When perovskite SrTiO3 with 4 Sr replaced by Ca in a supercell of 8 formula units (one quasi-random cell, (001) film at -1% biaxial strain, space group Pm, pseudocubic axes a ≤ b) is calculated with r2SCAN+rVV10 (remark: not checked against measurements; the perovskite cell's tilts and polarity may come from its cation order; for one orientation of the dopants; omits the quantum motion that keeps real SrTiO3 non-polar; includes local shifts around the defects), the average polar shift of Ti in the a direction is 0.000 Å, the mean Ti polar displacement along the b axis is 0.005 Å and the mean polar off-centring of titanium along the c axis is 0.102 Å. We ran DFT-PBEsol on perovskite SrTiO3 with 2 Ga substituting for Ti and 1 O vacancy per 8 formula units (lowest arrangement found, stress-free, space group Pm, pseudocubic axes a ≤ b ≤ c) (remark: not checked against measurements; its symmetry isn't settled; omits the quantum motion that keeps real SrTiO3 non-polar; includes local shifts around the defects) and found that its average polar shift of Ti in the a direction is 0.027 Å, its mean Ti polar displacement along the b axis is 0.001 Å and its mean polar off-centring of titanium along the c axis is 0.000 Å.